According to DFT (PBEsol), the (001) surface of BaLa2ZrO6 in P21/c (9.0 Å film) has a surface energy of 0.78 J/m².
At the HSE03 level, a niobium-on-titanium substitution in lanthanum dititanate pyrochlore (1 out of 8) shows a theoretical widest gap near the Fermi level of 3.502 eV, a theoretical gap between filled and empty levels of 0.543 eV, a net spin moment of the cell of 1 μB and a largest spin moment on one atom of 0.623 μB. As measured, undoped La2Ti2O7 (P21) has an optical gap of 4.0 eV.
At the r2SCAN+rVV10 level, a sheet of 2H-PbI2 in P-3m1 (2 layers) shows an electron affinity of 3.72 eV.
According to DFT (PBEsol), the (001) surface plane of HfTa2Ge6 in C222 (d_slab = 6.8 Å) has a surface energy of 2.12 J/m².
At the DFT (PBEsol) level, Ca2ScVO6 in I4/m shows a density of 3.984 g/cm³, a mean distance to the nearest neighbour of 1.996 Å, a lattice constant a of 5.380 Å, a lattice constant c of 7.837 Å and a mean distance from Ca to its 12 nearest neighbours of 2.734 Å.
According to RPBE, the (10-10) surface of CdMn3Te4 in P-3m1 (7.3 Å film) (remark: not the ground state) has a work function of 4.55 eV.
At the DFT (PBE) level, GaAl3B2As4P2 in Cm shows a hole mass (harmonic mean over directions) of 0.257 m_e and an energy of mixing from GaAl3B2P6 and GaAl3B2As6 in the Cm structure of 6.296 meV/atom.
According to DFT (PBE), the (11-20) surface plane of ZnSiN2 (zinc silicon nitride) in R3m (d_slab = 6.2 Å) has an electron affinity of 4.24 eV.
According to AM05, the (100) surface plane of TiSnO4 in I-4m2 (d_slab = 5.8 Å) has a surface energy of 0.65 J/m².
According to DFT (PBEsol), a carbon-on-nitrogen substitution in Ge3N4 (germanium nitride) in I-43d (12.5% C substitution) (remark: doubtful: the moment doesn't fit the electron count, so bands are partly filled on this k-mesh) has a net spin moment of the cell of 0.663 μB and a largest spin moment on one atom of 0.276 μB.
According to DFT (PBEsol), a carbon-on-nitrogen substitution in rock-salt scandium nitride in Fm-3m (1 out of 16) (remark: doubtful) has a density of states within about 0.4 eV of the Fermi level of 0.127 states/eV per atom.
At the DFT (PBEsol) level, the (11-20) surface of InBP2 in R3m (5.4 Å film) shows an ionization potential of 4.29 eV.
At the DFT (LDA) level, ordered W0.5Mo0.5Te2 in Pm (remark: doubtful: it includes the strain energy of another functional's geometry) shows a formation energy of -0.20 eV per atom.
At the optB88-vdW level, a free-standing 2D crystal of antimonselite (antimony triselenide) (1-layer) shows a hole mass (harmonic mean over directions) of 0.659 m_e.
At the BLYP level, BiSbP2O10 in P-1 shows a theoretical band gap of 1.36 eV.
At the DFT (PBE) level, the (101) surface plane of RuNiSi4 in P4/mmm (d_slab = 9.5 Å) (remark: doubtful: it includes the strain energy of another functional's geometry) shows a surface energy of 1.19 J/m².